r2SCAN meta-GGA predicts that the 193Ir Mössbauer parameters of FeNi4Ir2 (space group #12) has a quadrupole splitting ΔE_Q of Ir of -0.61 mm/s, an electric field gradient (EFG) V_zz at iridium nuclei of -3.46 ×10²¹ V/m² and an Ir quadrupolar asymmetry parameter η_Q of 0.95.